Computed values

PET-OMat-S (machine-learned potential) gives Cu substituting for Ru in B2 AlRu (Pm-3m) (1 in 16) a ΔE_sub of 0.04 eV.